{"formula": "Cl diffusion along the coincidence interface of Mo(110) with Si-terminated 3C-SiC(111)", "case": "lattices matched 6:5 by surface cells, in-plane rotation 19.5°, SiC lattice strained to fit by 2.3% and 0.2%", "xc": "DFT-PBEsol", "remark": "the same calculation in r2SCAN missed its lab check; an idealized interface", "total activation energy for diffusion along [-111] [eV]": 2.25, "total activation energy for diffusion along [1-12] [eV]": 2.61}
{"formula": "monoclinic HfO2", "sg": "P21/c", "case": "Ir on Hf's site, charge 0, spin 1/2, about C1 symmetry, nucleus: O with 1 Ir at 2.13 Å and 3 Hf at 2.17 to 2.32 Å, 2.13 Å from the atom with the most spin", "xc": "r2SCAN on HSE06 geometries", "oxygen-17 quadrupole coupling constant (QCC) [MHz]": -4.09, "atomic spin population (Voronoi partitioning) [electrons]": 0.021}